{"compound": "SnPdLa", "space_group": "Pnma, no. 62", "system": "r2SCAN structure, axes b < a < c", "method": "r²SCAN with spin–orbit coupling + Boltzmann transport with a constant mean free path", "remark": "the same calculation in r2SCAN missed its lab check", "ordinary Hall effect (OHE) coefficient in a weak a-axis magnetic field at 295 K (negative for electrons) [×10⁻¹⁰ m³/C]": 5.16, "weak-field ordinary Hall coefficient at 295 K with the magnetic field along the b axis [×10⁻¹⁰ m³/C]": -4.90, "initial slope dρ_H/dB of the ordinary Hall resistivity at 295 K for B ∥ c (negative if electron-like) [×10⁻¹⁰ m³/C]": 3.68, "low-field ordinary Hall constant at 295 K, averaged over field directions (positive if hole-like) [×10⁻¹⁰ m³/C]": 1.31}
{"compound": "RhLa", "space_group": "Cmcm, no. 63", "system": "r2SCAN structure, axes a < c < b", "method": "LAK + Boltzmann transport with a constant relaxation time", "remark": "the same calculation in r2SCAN missed its lab check on Hall coefficients for a constant mean free path", "ordinary Hall effect (OHE) coefficient in a weak a-axis magnetic field at 295 K (negative for electrons) [×10⁻¹⁰ m³/C]": -4.62, "weak-field ordinary Hall coefficient at 295 K with the magnetic field along the b axis [×10⁻¹⁰ m³/C]": 8.77, "initial slope dρ_H/dB of the ordinary Hall resistivity at 295 K for B ∥ c (negative if electron-like) [×10⁻¹⁰ m³/C]": -27.3, "low-field ordinary Hall constant at 295 K, averaged over field directions (positive if hole-like) [×10⁻¹⁰ m³/C]": -7.72}
{"compound": "theta-CuAl2", "space_group": "I4/mcm", "system": "r2SCAN structure", "method": "HSE06 + Boltzmann transport with a constant mean free path", "remark": "the same calculation in r2SCAN missed its lab check; a component's sign depends on the scattering that is assumed", "ordinary Hall effect (OHE) coefficient in a weak a-axis magnetic field at 295 K (negative for electrons) [×10⁻¹⁰ m³/C]": 1.00, "initial slope dρ_H/dB of the ordinary Hall resistivity at 295 K for B ∥ c (negative if electron-like) [×10⁻¹⁰ m³/C]": -0.022, "low-field ordinary Hall constant at 295 K, averaged over field directions (positive if hole-like) [×10⁻¹⁰ m³/C]": 0.660}
{"compound": "Bi₂Rb", "space_group": "Fd3̄m, no. 227", "system": "r2SCAN structure", "method": "r²SCAN + Boltzmann transport with a constant relaxation time", "remark": "this method missed its lab check on Hall coefficients for a constant mean free path; without dispersion, so weakly bound layers or chains may lie too far apart", "normal Hall coefficient at 295 K (low field, negative for n-type conduction) [×10⁻¹⁰ m³/C]": -0.784}
{"compound": "rock-salt niobium(IV) carbide", "space_group": "Fm3̄m, no. 225", "system": "r2SCAN structure", "method": "PBEsol + Boltzmann transport with a constant mean free path", "remark": "the same calculation in r2SCAN missed its lab check", "normal Hall coefficient at 295 K (low field, negative for n-type conduction) [×10⁻¹⁰ m³/C]": -0.873}
{"compound": "D022 Ga₃Hf", "method": "RPBE + Boltzmann transport with electron-phonon scattering", "remark": "the same calculation in r2SCAN missed its lab check on Hall coefficients for a constant mean free path; the functionals disagree on the Hall coefficient's sign", "ordinary Hall effect (OHE) coefficient in a weak a-axis magnetic field at 295 K (negative for electrons) [×10⁻¹⁰ m³/C]": -0.409, "initial slope dρ_H/dB of the ordinary Hall resistivity at 295 K for B ∥ c (negative if electron-like) [×10⁻¹⁰ m³/C]": 0.317, "low-field ordinary Hall constant at 295 K, averaged over field directions (positive if hole-like) [×10⁻¹⁰ m³/C]": -0.167, "Hall mobility μH limited by electron-phonon scattering (T = 295 K, from orientationally averaged quantities) [cm²/(V s)]": 1.3}
{"compound": "Au₄Ca₅", "space_group": "P2₁/c, no. 14", "system": "r2SCAN structure, axes c < a < b", "method": "PBEsol + Boltzmann transport with a constant relaxation time", "remark": "the same calculation in r2SCAN missed its lab check on Hall coefficients for a constant mean free path", "low-field ordinary Hall constant at 295 K, averaged over field directions (positive if hole-like) [×10⁻¹⁰ m³/C]": -4.10}
{"compound": "Pb₃Zr₅Si", "space_group": "P6₃/mcm, no. 193", "system": "r2SCAN structure", "method": "PBEsol + Boltzmann transport with a constant relaxation time", "remark": "the same calculation in r2SCAN missed its lab check on Hall coefficients for a constant mean free path; the mean Hall coefficient's sign depends on the scattering that is assumed", "ordinary Hall effect (OHE) coefficient in a weak a-axis magnetic field at 295 K (negative for electrons) [×10⁻¹⁰ m³/C]": -2.52, "initial slope dρ_H/dB of the ordinary Hall resistivity at 295 K for B ∥ c (negative if electron-like) [×10⁻¹⁰ m³/C]": 4.31, "low-field ordinary Hall constant at 295 K, averaged over field directions (positive if hole-like) [×10⁻¹⁰ m³/C]": -0.241}
{"compound": "Pd5B2", "space_group": "C2/c", "system": "r2SCAN structure, axes b < c < a", "method": "LAK + Boltzmann transport with a constant relaxation time", "remark": "the same calculation in r2SCAN missed its lab check on Hall coefficients for a constant mean free path; a component's sign depends on the scattering that is assumed", "low-field ordinary Hall constant at 295 K, averaged over field directions (positive if hole-like) [×10⁻¹⁰ m³/C]": 1.56}
{"compound": "Zr2NiP2", "space_group": "P63/mmc", "system": "r2SCAN structure", "method": "HSE06 + Boltzmann transport with a constant relaxation time", "remark": "the same calculation in r2SCAN missed its lab check on Hall coefficients for a constant mean free path", "ordinary Hall effect (OHE) coefficient in a weak a-axis magnetic field at 295 K (negative for electrons) [×10⁻¹⁰ m³/C]": -25.7, "initial slope dρ_H/dB of the ordinary Hall resistivity at 295 K for B ∥ c (negative if electron-like) [×10⁻¹⁰ m³/C]": -24.4, "low-field ordinary Hall constant at 295 K, averaged over field directions (positive if hole-like) [×10⁻¹⁰ m³/C]": -25.3}
{"compound": "fluorite-type lutetium dihydride", "space_group": "Fm3̄m, no. 225", "system": "r2SCAN structure", "method": "PBEsol + Boltzmann transport with a constant mean free path", "remark": "the same calculation in r2SCAN missed its lab check", "normal Hall coefficient at 295 K (low field, negative for n-type conduction) [×10⁻¹⁰ m³/C]": 0.137}
{"compound": "ThCr2Si2-type Rh₂BaAs₂", "system": "r2SCAN structure", "method": "LAK + Boltzmann transport with a constant mean free path", "remark": "the same calculation in r2SCAN missed its lab check; the mean Hall coefficient's sign depends on the scattering that is assumed", "ordinary Hall effect (OHE) coefficient in a weak a-axis magnetic field at 295 K (negative for electrons) [×10⁻¹⁰ m³/C]": -0.929, "initial slope dρ_H/dB of the ordinary Hall resistivity at 295 K for B ∥ c (negative if electron-like) [×10⁻¹⁰ m³/C]": -0.777, "low-field ordinary Hall constant at 295 K, averaged over field directions (positive if hole-like) [×10⁻¹⁰ m³/C]": -0.878}
{"compound": "C49 HfSi2", "space_group": "Cmcm", "system": "r2SCAN structure, axes c < a < b", "method": "LAK + Boltzmann transport with a constant relaxation time", "remark": "the same calculation in r2SCAN missed its lab check on Hall coefficients for a constant mean free path; so anisotropic that a polycrystal's value can lie far from the mean", "ordinary Hall effect (OHE) coefficient in a weak a-axis magnetic field at 295 K (negative for electrons) [×10⁻¹⁰ m³/C]": -16.7, "weak-field ordinary Hall coefficient at 295 K with the magnetic field along the b axis [×10⁻¹⁰ m³/C]": -1.87, "initial slope dρ_H/dB of the ordinary Hall resistivity at 295 K for B ∥ c (negative if electron-like) [×10⁻¹⁰ m³/C]": -20.0, "low-field ordinary Hall constant at 295 K, averaged over field directions (positive if hole-like) [×10⁻¹⁰ m³/C]": -12.8}
{"compound": "GaCuZr", "space_group": "P6₃/mmc, no. 194", "system": "r2SCAN structure", "method": "r²SCAN + Boltzmann transport with a constant mean free path", "remark": "this method missed its lab check; the lattice has imaginary phonons at 295 K in one or more functionals", "ordinary Hall effect (OHE) coefficient in a weak a-axis magnetic field at 295 K (negative for electrons) [×10⁻¹⁰ m³/C]": 0.728, "initial slope dρ_H/dB of the ordinary Hall resistivity at 295 K for B ∥ c (negative if electron-like) [×10⁻¹⁰ m³/C]": 4.68, "low-field ordinary Hall constant at 295 K, averaged over field directions (positive if hole-like) [×10⁻¹⁰ m³/C]": 2.04}
{"compound": "Ru₆Nb₇B₈", "space_group": "P6/m, no. 175", "system": "r2SCAN structure", "method": "LAK + Boltzmann transport with a constant mean free path", "remark": "the same calculation in r2SCAN missed its lab check; a component's sign depends on the scattering that is assumed; so anisotropic that a polycrystal's value can lie far from the mean", "ordinary Hall effect (OHE) coefficient in a weak a-axis magnetic field at 295 K (negative for electrons) [×10⁻¹⁰ m³/C]": 3.33, "initial slope dρ_H/dB of the ordinary Hall resistivity at 295 K for B ∥ c (negative if electron-like) [×10⁻¹⁰ m³/C]": -13.8, "low-field ordinary Hall constant at 295 K, averaged over field directions (positive if hole-like) [×10⁻¹⁰ m³/C]": -2.38}
{"compound": "In₂Ca₂SrGe", "space_group": "Cmcm, no. 63", "system": "r2SCAN structure, axes a < b < c", "method": "LAK + Boltzmann transport with a constant relaxation time", "remark": "the same calculation in r2SCAN missed its lab check on Hall coefficients for a constant mean free path; so anisotropic that a polycrystal's value can lie far from the mean", "ordinary Hall effect (OHE) coefficient in a weak a-axis magnetic field at 295 K (negative for electrons) [×10⁻¹⁰ m³/C]": 19.6, "weak-field ordinary Hall coefficient at 295 K with the magnetic field along the b axis [×10⁻¹⁰ m³/C]": -4.99, "initial slope dρ_H/dB of the ordinary Hall resistivity at 295 K for B ∥ c (negative if electron-like) [×10⁻¹⁰ m³/C]": -11.4, "low-field ordinary Hall constant at 295 K, averaged over field directions (positive if hole-like) [×10⁻¹⁰ m³/C]": 1.05}
{"compound": "InCuPt₂", "space_group": "P4/mmm, no. 123", "system": "r2SCAN structure", "method": "LAK + Boltzmann transport with a constant mean free path", "remark": "the same calculation in r2SCAN missed its lab check", "ordinary Hall effect (OHE) coefficient in a weak a-axis magnetic field at 295 K (negative for electrons) [×10⁻¹⁰ m³/C]": 1.47, "initial slope dρ_H/dB of the ordinary Hall resistivity at 295 K for B ∥ c (negative if electron-like) [×10⁻¹⁰ m³/C]": 7.69, "low-field ordinary Hall constant at 295 K, averaged over field directions (positive if hole-like) [×10⁻¹⁰ m³/C]": 3.54}
{"compound": "Ru₂YP₂", "space_group": "I4/mmm, no. 139", "system": "r2SCAN structure", "method": "PBEsol + Boltzmann transport with a constant relaxation time", "remark": "the same calculation in r2SCAN missed its lab check on Hall coefficients for a constant mean free path", "ordinary Hall effect (OHE) coefficient in a weak a-axis magnetic field at 295 K (negative for electrons) [×10⁻¹⁰ m³/C]": 5.05, "initial slope dρ_H/dB of the ordinary Hall resistivity at 295 K for B ∥ c (negative if electron-like) [×10⁻¹⁰ m³/C]": 2.46, "low-field ordinary Hall constant at 295 K, averaged over field directions (positive if hole-like) [×10⁻¹⁰ m³/C]": 4.18}
{"compound": "Sn₃Zr₅P", "space_group": "P6₃/mcm, no. 193", "system": "r2SCAN structure", "method": "r²SCAN + Boltzmann transport with a constant mean free path", "remark": "this method missed its lab check; a component's sign depends on the scattering that is assumed", "ordinary Hall effect (OHE) coefficient in a weak a-axis magnetic field at 295 K (negative for electrons) [×10⁻¹⁰ m³/C]": 9.31, "initial slope dρ_H/dB of the ordinary Hall resistivity at 295 K for B ∥ c (negative if electron-like) [×10⁻¹⁰ m³/C]": 1.20, "low-field ordinary Hall constant at 295 K, averaged over field directions (positive if hole-like) [×10⁻¹⁰ m³/C]": 6.61}
{"compound": "Hf5NiSn3", "space_group": "P63/mcm", "system": "r2SCAN structure", "method": "PBEsol + Boltzmann transport with a constant mean free path", "remark": "the same calculation in r2SCAN missed its lab check; a component's sign depends on the scattering that is assumed; so anisotropic that a polycrystal's value can lie far from the mean", "ordinary Hall effect (OHE) coefficient in a weak a-axis magnetic field at 295 K (negative for electrons) [×10⁻¹⁰ m³/C]": -0.745, "initial slope dρ_H/dB of the ordinary Hall resistivity at 295 K for B ∥ c (negative if electron-like) [×10⁻¹⁰ m³/C]": 0.882, "low-field ordinary Hall constant at 295 K, averaged over field directions (positive if hole-like) [×10⁻¹⁰ m³/C]": -0.203}
{"compound": "W3CoB3", "space_group": "Cmcm", "system": "r2SCAN structure, axes a < b < c", "method": "HSE06 + Boltzmann transport with a constant mean free path", "remark": "the same calculation in r2SCAN missed its lab check; the mean Hall coefficient's sign depends on the scattering that is assumed", "ordinary Hall effect (OHE) coefficient in a weak a-axis magnetic field at 295 K (negative for electrons) [×10⁻¹⁰ m³/C]": 6.07, "weak-field ordinary Hall coefficient at 295 K with the magnetic field along the b axis [×10⁻¹⁰ m³/C]": 1.17, "initial slope dρ_H/dB of the ordinary Hall resistivity at 295 K for B ∥ c (negative if electron-like) [×10⁻¹⁰ m³/C]": -7.51, "low-field ordinary Hall constant at 295 K, averaged over field directions (positive if hole-like) [×10⁻¹⁰ m³/C]": -0.088}
{"compound": "Rh₂BaP₂", "space_group": "I4/mmm, no. 139", "system": "r2SCAN structure", "method": "r²SCAN + Boltzmann transport with a constant relaxation time", "remark": "this method missed its lab check on Hall coefficients for a constant mean free path; a component's sign depends on the scattering that is assumed", "ordinary Hall effect (OHE) coefficient in a weak a-axis magnetic field at 295 K (negative for electrons) [×10⁻¹⁰ m³/C]": -0.332, "initial slope dρ_H/dB of the ordinary Hall resistivity at 295 K for B ∥ c (negative if electron-like) [×10⁻¹⁰ m³/C]": 0.493, "low-field ordinary Hall constant at 295 K, averaged over field directions (positive if hole-like) [×10⁻¹⁰ m³/C]": -0.057}
{"compound": "TlLi₂", "space_group": "Cmcm, no. 63", "system": "r2SCAN structure, axes a < c < b", "method": "LAK + Boltzmann transport with a constant mean free path", "remark": "the same calculation in r2SCAN missed its lab check", "ordinary Hall effect (OHE) coefficient in a weak a-axis magnetic field at 295 K (negative for electrons) [×10⁻¹⁰ m³/C]": 2.74, "weak-field ordinary Hall coefficient at 295 K with the magnetic field along the b axis [×10⁻¹⁰ m³/C]": 1.86, "initial slope dρ_H/dB of the ordinary Hall resistivity at 295 K for B ∥ c (negative if electron-like) [×10⁻¹⁰ m³/C]": 0.938, "low-field ordinary Hall constant at 295 K, averaged over field directions (positive if hole-like) [×10⁻¹⁰ m³/C]": 1.84}
{"compound": "Rh₇Mg₄As₆", "space_group": "Im3̄m, no. 229", "system": "r2SCAN structure", "method": "LAK + Boltzmann transport with a constant relaxation time", "remark": "the same calculation in r2SCAN missed its lab check on Hall coefficients for a constant mean free path", "normal Hall coefficient at 295 K (low field, negative for n-type conduction) [×10⁻¹⁰ m³/C]": 6.78}
{"compound": "ZnNi₂La₂", "space_group": "Immm, no. 71", "system": "r2SCAN structure, axes a < b < c", "method": "HSE06 + Boltzmann transport with a constant mean free path", "remark": "the same calculation in r2SCAN missed its lab check; a component's sign depends on the scattering that is assumed", "ordinary Hall effect (OHE) coefficient in a weak a-axis magnetic field at 295 K (negative for electrons) [×10⁻¹⁰ m³/C]": 1.00, "weak-field ordinary Hall coefficient at 295 K with the magnetic field along the b axis [×10⁻¹⁰ m³/C]": 3.44, "initial slope dρ_H/dB of the ordinary Hall resistivity at 295 K for B ∥ c (negative if electron-like) [×10⁻¹⁰ m³/C]": 1.20, "low-field ordinary Hall constant at 295 K, averaged over field directions (positive if hole-like) [×10⁻¹⁰ m³/C]": 1.88}
{"compound": "Rh₂BaB₂", "space_group": "I4/mmm, no. 139", "system": "r2SCAN structure", "method": "r²SCAN + Boltzmann transport with a constant mean free path", "remark": "this method missed its lab check; the mean Hall coefficient's sign depends on the scattering that is assumed; the bands' parts of the mean Hall coefficient nearly cancel, so unequal scattering could change even its sign", "ordinary Hall effect (OHE) coefficient in a weak a-axis magnetic field at 295 K (negative for electrons) [×10⁻¹⁰ m³/C]": -6.40, "initial slope dρ_H/dB of the ordinary Hall resistivity at 295 K for B ∥ c (negative if electron-like) [×10⁻¹⁰ m³/C]": 18.7, "low-field ordinary Hall constant at 295 K, averaged over field directions (positive if hole-like) [×10⁻¹⁰ m³/C]": 1.96}
{"compound": "cubic Laves phase Al2Lu", "space_group": "Fd-3m", "system": "r2SCAN structure", "method": "HSE06 + Boltzmann transport with a constant mean free path", "remark": "the same calculation in r2SCAN missed its lab check", "normal Hall coefficient at 295 K (low field, negative for n-type conduction) [×10⁻¹⁰ m³/C]": 3.02}
{"compound": "Ni₄La₃Si₄", "space_group": "Immm, no. 71", "system": "r2SCAN structure, axes a < b < c", "method": "PBEsol + Boltzmann transport with a constant relaxation time", "remark": "the same calculation in r2SCAN missed its lab check on Hall coefficients for a constant mean free path; a component's sign depends on the scattering that is assumed", "ordinary Hall effect (OHE) coefficient in a weak a-axis magnetic field at 295 K (negative for electrons) [×10⁻¹⁰ m³/C]": 2.02, "weak-field ordinary Hall coefficient at 295 K with the magnetic field along the b axis [×10⁻¹⁰ m³/C]": 2.99, "initial slope dρ_H/dB of the ordinary Hall resistivity at 295 K for B ∥ c (negative if electron-like) [×10⁻¹⁰ m³/C]": -1.27, "low-field ordinary Hall constant at 295 K, averaged over field directions (positive if hole-like) [×10⁻¹⁰ m³/C]": 1.25}
{"compound": "Ru₂BaGe₂", "space_group": "Fddd, no. 70", "system": "r2SCAN structure, axes a < b < c", "method": "PBEsol + Boltzmann transport with a constant relaxation time", "remark": "the same calculation in r2SCAN missed its lab check on Hall coefficients for a constant mean free path; the mean Hall coefficient's sign depends on the scattering that is assumed; so anisotropic that a polycrystal's value can lie far from the mean", "ordinary Hall effect (OHE) coefficient in a weak a-axis magnetic field at 295 K (negative for electrons) [×10⁻¹⁰ m³/C]": 11.9, "weak-field ordinary Hall coefficient at 295 K with the magnetic field along the b axis [×10⁻¹⁰ m³/C]": -7.72, "initial slope dρ_H/dB of the ordinary Hall resistivity at 295 K for B ∥ c (negative if electron-like) [×10⁻¹⁰ m³/C]": -23.6, "low-field ordinary Hall constant at 295 K, averaged over field directions (positive if hole-like) [×10⁻¹⁰ m³/C]": -6.50}
{"compound": "L12 Ir₃Ti", "system": "r2SCAN structure", "method": "LAK + Boltzmann transport with a constant relaxation time", "remark": "the same calculation in r2SCAN missed its lab check on Hall coefficients for a constant mean free path", "normal Hall coefficient at 295 K (low field, negative for n-type conduction) [×10⁻¹⁰ m³/C]": 2.00}
{"compound": "Chevrel phase Mo₆CaS₈", "system": "r2SCAN structure", "method": "r²SCAN with spin–orbit coupling + Boltzmann transport with a constant mean free path", "remark": "the same calculation in r2SCAN missed its lab check", "ordinary Hall effect (OHE) coefficient in a weak a-axis magnetic field at 295 K (negative for electrons) [×10⁻¹⁰ m³/C]": 7.08, "initial slope dρ_H/dB of the ordinary Hall resistivity at 295 K for B ∥ c (negative if electron-like) [×10⁻¹⁰ m³/C]": 4.92, "low-field ordinary Hall constant at 295 K, averaged over field directions (positive if hole-like) [×10⁻¹⁰ m³/C]": 6.36}
{"compound": "NiBa₂Si₃", "space_group": "P6̄2m, no. 189", "system": "r2SCAN structure", "method": "LAK + Boltzmann transport with a constant relaxation time", "remark": "the same calculation in r2SCAN missed its lab check on Hall coefficients for a constant mean free path; the mean Hall coefficient's sign depends on the scattering that is assumed; so anisotropic that a polycrystal's value can lie far from the mean", "ordinary Hall effect (OHE) coefficient in a weak a-axis magnetic field at 295 K (negative for electrons) [×10⁻¹⁰ m³/C]": 4.20, "initial slope dρ_H/dB of the ordinary Hall resistivity at 295 K for B ∥ c (negative if electron-like) [×10⁻¹⁰ m³/C]": 39.9, "low-field ordinary Hall constant at 295 K, averaged over field directions (positive if hole-like) [×10⁻¹⁰ m³/C]": 16.1}